Computed values

Formula	Space group	Case	Functional	Ionization potential (IP) [eV]
lead bromide(100)	P42/mnm	10.6 Å thick layer	DFT-PBEsol	6.50